Calculated properties

## the gas-phase protolysis NbI5 + H2O2 → Nb(OOH)I4 + HI
ωB97X-D3(BJ) results
Nb-O distance (new bond in the first product): 1.95 Å
Nb-O Mayer bond order (new bond in the first product): 1.35
Hirshfeld charge on the Nb in the first product: 0.53 e
H-I distance (new bond in the second product): 1.61 Å
H-I Mayer bond order (new bond in the second product): 0.99